1. Ti at the Σ9 (114)[1-10] symmetric tilt grain boundary in bcc W, substituting for W, 2.35 solute atoms per nm²: DFT-r2SCAN d<sub>min</sub>(Ti-W) 2.71 Å, Bader charge q<sub>B</sub> of the Ti impurity 1.39 e, solute-induced expansion normal to the boundary (relative to the clean boundary) 0.01 Å